Computed values

compound, symmetry, case, theory, result
IrMn3Ti3Hf, Pmmm, -, DFT-PBEsol, density of states within about 0.4 eV of the Fermi level 0.873 states/eV per atom; spin polarisation near the Fermi level -27.17 %; shear modulus (Hill average) 87.27 GPa; Young's modulus (Hill average) 228.7 GPa; highest zone-centre vibration of the computed cell 304.4 cm⁻¹; largest spin moment on one atom 0.533 μB
Zn3Ag4, Cmmm, -, DFT (r2SCAN), density of states within about 0.4 eV of the Fermi level 0.325 states/eV per atom
MgAgSn, I4/mmm, "neutral Mg vacancy, 30-atom cell", r2SCAN+SOC, density of states within about 0.4 eV of the Fermi level 0.345 states/eV per atom
Ti5Re2Mo, Pmm2, -, DFT (r2SCAN), density of states within about 0.4 eV of the Fermi level 1.169 states/eV per atom; shear modulus (Hill average) 73.20 GPa; Young's modulus (Hill average) 192.1 GPa; energy of mixing from Ti5Mo3 and Ti5Re3 in the Pmm2 structure -18.34 meV/atom; Poisson's ratio (Hill average) 0.312; longitudinal speed of sound in a polycrystal 5.396 km/s
Ni2PtCo, P4/mmm, "Fe on the Ni site (FeNi), 12.5% Fe", DFT-PBEsol, density of states within about 0.4 eV of the Fermi level 1.258 states/eV per atom; spin polarisation near the Fermi level -57.40 %; net spin moment of the cell 16.46 μB; largest spin moment on one atom 2.784 μB
NiAu2Zn, P4/mmm, "neutral Au vacancy, 32-atom cell", DFT-PBEsol, density of states within about 0.4 eV of the Fermi level 0.496 states/eV per atom
MoV8Nb3, P3m1, -, DFT-PBEsol, density of states within about 0.4 eV of the Fermi level 0.881 states/eV per atom
PtSn2NbS8, P2/m, -, vdW-DF2, density of states within about 0.4 eV of the Fermi level 0.321 states/eV per atom
Sc4AsSb3, Cmmm, "Ge substituting for As, 1 in 4", DFT (LDA), density of states within about 0.4 eV of the Fermi level 0.235 states/eV per atom
CrPt6In, P4/mmm, -, r2SCAN+rVV10, density of states within about 0.4 eV of the Fermi level 0.883 states/eV per atom; spin polarisation near the Fermi level 38.36 %; largest spin moment on one atom 3.096 μB
Ga2Ni4YLa, P-6m2, "Cu on the Ni site (CuNi) (next to 3 Ga, 1 La, 3 Ni and 3 Y), 1 in 16", DFT-PBEsol, density of states within about 0.4 eV of the Fermi level 0.622 states/eV per atom
GaScCa, P4/nmm, "Al on the Ga site (AlGa), 1 in 8", DFT-PBEsol, density of states within about 0.4 eV of the Fermi level 0.790 states/eV per atom